Simulation summary

Q: What does r2SCAN+rVV10 give for CrTi3Se6S2 (P-3m1)?
A: The density is 4.91 g/cm³, the energy above competing phases is 51 meV/atom, the cohesive energy is 4.57 eV/atom and the states at Fermi level is 0.29 per eV per atom.

Task: estimate the r2SCAN+rVV10 result for the (140) surface of H6B8O15 (Aem2).
Answer: surface energy 0.60 J/m²